First-principles data

[r²SCAN+rVV10] C12H12N4O3 (P-1): computed VBM–CBM gap = 2.07 eV